Computed values

ordered Cd₀.₇₅Hg₀.₂₅Te in P4̄3m, #215 by PET-MAD-S 1.6 (machine-learned potential) -> elastic Debye temperature 124.4 K